formula, space group, case, theory, remark, result
zinc telluride (ZnTe), No. 216, "sheared along [11-2] on (111), cell otherwise free to relax", r²SCAN, -, stored elastic energy under 21% shear deformation 61.4 meV atom⁻¹; stored elastic energy under 24.5% shear deformation 80.0 meV atom⁻¹; stored elastic energy under 28% shear deformation 99.8 meV atom⁻¹; stored elastic energy under 31.5% shear deformation 120.8 meV atom⁻¹; stored elastic energy under 35% shear deformation 142.6 meV atom⁻¹; stored elastic energy under 38.5% shear deformation 165.3 meV atom⁻¹
short-circuited ZrN(111)/Hf0.5Zr0.5O2(001)/ZrN(111) capacitor with a polar Pca2_1 film and N-terminated electrodes, -, "abrupt monodomain MFM stack, ordered alloy of 8 cation layers, rs-ZrN strained to the ferroelectric's lattice, P with respect to cubic fluorite", LDA on r²SCAN+rVV10 geometries, the same calculation in r2SCAN+rVV10 missed its lab check; the electrode is strained by up to 6.7%; an electrode reconstructed; includes any change in the interface's bonding, electron barrier change ΔΦn upon polarization switching (away from the electrode minus toward it) -0.48 eV
"freestanding (101)-oriented HfO2 thin film 8 cation layers thick, cut from the ferroelectric orthorhombic Pca2_1 phase", -, "polar axis [001], H2O-covered surfaces (5 H2O/36 Å² each)", r²SCAN+rVV10, not checked against measurements; the lowest empty level may be a vacuum state; some molecules are loosely bound and turn easily; sensitive to the arrangement of H; the k-mesh can miss a band edge, electron affinity of the positive polar surface 0.59 eV; electron affinity (EA) on the face with negative polarisation charge 4.65 eV; calculated Eg (counting any surface states) 3.01 eV
lone In ad-atom on Cu(110), -, -, GGA-PBEsol, the same calculation in r2SCAN+rVV10 missed its lab check on barriers, "lowest-barrier direction's hop activation energy 0.215 eV; hopping barrier in the direction with the second-lowest diffusion barrier 0.725 eV; adatom–surface atom exchange barrier, Eex 0.323 eV"
a-InZnO (In:Zn = 1:1), -, "In atom (bonded to 5 O; 3.91 Å from the defect) at an O vacancy with one H 2.0 Å away (charge -1; as H on metal; the missing O was bonded to 1 In and 3 Zn; the metals nearest to the vacant site are In at 1.6 Å, Zn at 1.9 Å, Zn at 2.1 Å, Zn at 2.6 Å and Zn at 3.3 Å)", r²SCAN, "not checked against measurements; a learned potential made the glass; it may ionize in a larger cell; metals trap two of the electrons, and in HSE06 such forms are almost never as stable as charge +1; without the cell's charged background, about 0.2 eV higher per unit of positive charge; with the core hole its sign may differ", "initial-state In 1s binding energy relative to the average for indium in the defect-free film -0.23 eV; In 1s binding energy shift without final-state effects, relative to the same atom in the absence of the defect -0.22 eV"
P incorporated interstitially just under the mixed Si–Ti termination of Ti5Si3(0001), -, "P areal density 2.1 nm⁻², energetically preferred site between 2.15 and 4.3 Å deep", rev-vdW-DF2, this method missed its lab check on pure metals, "E_abs = E(host + P) − E(host) − [E(PH3, gas) − 3/2 E(H2, gas)] -2.65 eV; relative energy vs. surface P -0.60 eV"
rhodium silicide (RhSi), No. 62, "vacancy-mediated migration of Au, replacing rhodium, paired with a rhodium vacancy, b the shortest and c the longest axis", r²SCAN, not checked against measurements; an upper bound; activation energies built on it missed their lab check, "migration barrier Em (∥ [010]) 3.15 eV; upper limit of the migration energy within the (001) plane 3.28 eV; maximum saddle-point energy of the dopant-moving jumps, with the lowest dopant–vacancy pair as zero 2.68 eV"
dissociation of adsorbed CH3CH(CH3)OH into adsorbed CH3C(CH3)OH and H on Rh(111) at an EtCp precoverage of 1.9 nm⁻², -, slab cell with a surface area of 1.57 nm², harmonic transition-state theory on rev-vdW-DF2, "this method missed its lab check on clean surfaces' barriers; any barrier to entering the layer is left out; may be too fast, as any rise to the separated fragments isn't counted", decadic logarithm of the reactive sticking coefficient at 300 °C in the absence of blocking by the layer -3.5
Langmuir–Hinshelwood step BH3* + F* → BH2* + HF* on the (0001) surface of Ru precovered with 11.8 F per nm², -, slab cell with a surface area of 1.02 nm², harmonic transition-state theory on optB88-vdW//rev-vdW-DF2, "the same calculation in rev-vdW-DF2 missed its lab check on clean surfaces' barriers; an adsorbed state may be short-lived; only an estimate, as no saddle converged", base-10 logarithm of the per-site reverse rate constant in s⁻¹ at 300 °C and unit coverages -7.2
clean NiSi(010) surface (indexed in Pnma with b as the shortest axis), -, "surface Ni atom (bonded to 4 Si, and to C and Zn of the adsorbate; 0.3 Å above the adsorbate-free surface's top heavy atom) beside intact adsorbed ZnEt2, adsorption density 0.44 nm⁻²", PBEsol ΔSCF on r²SCAN+rVV10 geometries, "its lab check passed, but had no case like this; the thin slab distorts; the surface is metastable, as it has a lower form; at best metastable, as a reacted form is lower", Ni 2p3/2 CLS relative to the substrate component -0.61 eV
InAlP2 (P-4m2) with O on 6.25% of the P sites (1.4×10²¹ cm⁻³), -, "ordered alloy, periodic array of neutral dopants, at the undoped r2SCAN lattice, no spin-orbit coupling", LAK on r²SCAN geometries, not checked against measurements, "shift of the lowest majority-spin component of the split CBM relative to the undoped CBM 0.114 eV; spectral weight carried by the lowest component of the split majority-spin conduction band edge 48 %; majority-spin energy shift due to doping of the second-lowest-lying level of the split conduction band bottom 0.170 eV; spectral weight of the second-lowest component of the split conduction band edge, spin majority 20 %; majority-spin shift of the third-lowest conduction-band-edge sublevel upon doping 0.339 eV; share of spectral weight in the third-lowest sublevel of the split CBM, majority spin 15 %"
ZnInGaO4, R3m, "V on In's site, ordered model, charge +1, 1 unpaired electron", r²SCAN, -, minimum principal value of the onsite force-constant tensor Φii of the vanadium atom 13.5 eV/Å²; intermediate principal on-site spring constant k_mid of vanadium 17.5 eV/Å²; V self-force constant along the stiffest principal axis 19.2 eV/Å²
AlTi2N, No. 194, "B_i, lowest-energy site, B coordinated by 3 Al and 6 Ti, B from B2H6 with H2 as by-product", RPBE on rescaled r²SCAN geometries, not checked against measurements, E_sol (no ZPE) 1.13 eV; solution energy including r2SCAN zero-point energy 0.79 eV
"thermal ALD of TiN on N/Ti-terminated TiN(100) from TiCl4, then NH3, then H2", -, "doses: 10 Pa for 2 s then 100 Pa for 10 s then 100 Pa for 10 s, with 5 s purges", a mean-field microkinetic model on RPBE//rev-vdW-DF2 (worse than guessing on published processes), "this model missed its lab check; the model lacks some of a nitride's states, so a lack of growth may be false; no growth of TiN; that may be false, as this functional puts deposition too far uphill", net N atom uptake per ALD cycle at 100 °C 0.00 atoms/nm²; net Ti atom uptake per ALD cycle at 100 °C 0.00 atoms/nm²; net N atom uptake per ALD cycle at 200 °C 0.00 atoms/nm²; net Ti atom uptake per ALD cycle at 200 °C 0.00 atoms/nm²; net N atom uptake per ALD cycle at 300 °C 0.00 atoms/nm²; net Ti atom uptake per ALD cycle at 300 °C 0.00 atoms/nm²
the reaction CoH(PF3)4* → CoH(PF3)3* + PF3* on Si-terminated CoSi2(111) precovered with 16.1 Si per nm², -, 1.49 nm² cell, RPBE//rev-vdW-DF2, "the barrier may be too high, as the path starts above the reactants' lowest state; the saddle is mainly another motion than the bond's breaking", "ETS − E(gas-phase reactant) 1.86 eV; transition-state destabilization relative to the clean surface, both energies referenced to the gas (positive = less stable) -0.21 eV"
N-for-O substitution in amorphous Ga-Zn oxide with 1 Ga to every 1 Zn, -, "O site originally coordinated by two Ga (1.86, 1.87 Å) and one Zn (1.93 Å), Fermi level at the CBM, referenced to ½N2 and ½O2", HSE, "a learned potential made the glass; not checked against measurements, and a related check on crystals missed; a single hole may be bound too weakly; one site in one model", defect formation energy E^f[X^q] for q = 0 4.59 eV
bare rutile GeO2(110), -, "ordered monolayer of the thiol C6H6S (R-SH → RS* + H*, R = phenyl, H* on a surface anion), 2.8 molecules per nm², 1 per cell", rev-vdW-DF2, sensitive to the slab's thickness, "average number of bonds formed with the substrate 1 per molecule; S–Ge adsorption bond length (S of the molecule, Ge of the surface) 2.33 Å"
gaseous CoI(CO)3, -, name: tricarbonyliodocobalt, G0W0@ωB97X-D3(BJ)//ωB97X-D3(BJ), not checked against measurements; a ground state's spin is unsure, "binding energy of occupied level 1, counted from the highest, with levels of like energy grouped 8.6 eV; binding energy of occupied level 2, counted from the highest, with levels of like energy grouped 8.8 eV; binding energy of occupied level 3, counted from the highest, with levels of like energy grouped 8.8 eV; binding energy of occupied level 4, counted from the highest, with levels of like energy grouped 9.3 eV; binding energy of occupied level 5, counted from the highest, with levels of like energy grouped 9.4 eV; binding energy of occupied level 6, counted from the highest, with levels of like energy grouped 10.2 eV"
a-InGaO (In:Ga = 1:2), -, "O atom (bonded to 2 In and 1 Ga at 1.84 to 2.12 Å), quenched, defect-free, sample ID 3", r²SCAN, such values missed their lab check; a learned potential made the glass, oxygen-17 quadrupolar coupling C_Q 4.34 MHz; electric field gradient asymmetry parameter 0.25
alpha-quartz silica, -, "S_O-F_O associate, μ_tot(q = 0) = 1 μB, μ_tot(q = -1) = 0 μB, q = 0 in a metastable atomic configuration", r²SCAN, it has rearranged away from the named sites; one charge is never the lowest (negative U); this method missed its lab check, acceptor level (0/-1) above Ev 3.54 eV; acceptor level (0/-1) below Ec 3.07 eV
the reaction Cu(P(CH3)3)(acac)* → Cu(P(CH3)3)* + acac* on Al-terminated θ-CuAl2(001) precovered with 15.9 Al per nm², -, "1.83 nm² cell, acac: acetylacetonate", harmonic transition-state theory on rev-vdW-DF2, "this method missed its lab check on clean surfaces' barriers; an adsorbed state may be short-lived; the saddle has no imaginary mode on a rigid slab; may be too fast, as any rise to the separated fragments isn't counted", log10 of the forward rate constant in s⁻¹ at 200 °C 13.0; log10 of the forward rate constant in s⁻¹ at 300 °C 13.1; log10 of the forward rate constant in s⁻¹ at 400 °C 13.1
silicon carbide (SiC), No. 186, "In_Si at a 90° Si-core Shockley partial on the (0001) basal plane, 4H polytype, Burgers vector 1/3⟨1-100⟩, line along ⟨11-20⟩, glide plane (0001), core structure: glide set, with the double-period reconstruction, one defect per 12.3 Å of line", r²SCAN, -, "distance between indium and its closest atom in the bulk, charge -1 2.12 Å; Löwdin partial charge of In in the bulk for the -1 charge state 0.66 e"
"C dangling bond (backed by three C, a C on a Si site of the top layer) with added S near the interface of SiO2 on the polar faces of 4H-SiC (model 4)", -, "at a depth of 1.1 Å in 4H-SiC, measured from interface 1 between its Si face (0001) and SiO2", HSE, "one site in one model; the site was built around H, so may be tight; a lower structure may be missing; its depth differs with its charge; not checked against measurements", "binding energy Eb referenced to an isolated S atom, positive for a bound state, with the defect charge unchanged at 0 1.97 eV; binding energy Eb referenced to an isolated S atom, positive for a bound state, with the defect charge unchanged at -1 3.14 eV; E_bind(S) (isolated-atom reference, exothermic positive, EF at midgap of 4H-SiC) 1.97 eV; S binding energy Eb (free-atom reference, positive if bound, EF at the 4H-SiC CBM) 2.92 eV"
Si–Si scission by aqueous HF/H3O⁺ in SiH2F-SiH3 (Si cluster model), -, "3 more waters included explicitly, 1 mol dm⁻³ etchant with its components already associated, proceeds associatively", B3LYP-D4/C-PCM, this method missed its lab check, "Gibbs free energy rise ΔG (25 °C, between the two barrier-defining points of ωB97M-V) 136.4 kJ mol⁻¹"